Calculated properties

When BaAu₂S₂ in I4₁/amd is calculated with r²SCAN+rVV10, the S11 + S12 at 0 K is 15.4 1/TPa, the elastic compliance S13 at 0 K is -4.46 1/TPa and the elastic compliance S33 at 0 K is 12.0 1/TPa.

We ran r²SCAN+rVV10 on 2H-MoSe2 in P63/mmc and found that its S11 + S12 at 0 K is 4.46 1/TPa, its elastic compliance S13 at 0 K is -1.06 1/TPa and its elastic compliance S33 at 0 K is 22.0 1/TPa.

When cobaltous carbonate in R-3c is calculated with r²SCAN+U, the S11 + S12 at 0 K is 3.50 1/TPa, the elastic compliance S13 at 0 K is -1.81 1/TPa and the elastic compliance S33 at 0 K is 8.34 1/TPa.

We ran r²SCAN on Nb5B6 in Cmmm and found that its elastic compliance S11 at 0 K is 2.05 1/TPa, its elastic compliance S22 at 0 K is 2.03 1/TPa, its elastic compliance S33 at 0 K is 2.45 1/TPa, its elastic compliance S12 at 0 K is -0.29 1/TPa, its elastic compliance S13 at 0 K is -0.60 1/TPa and its elastic compliance S23 at 0 K is -0.54 1/TPa.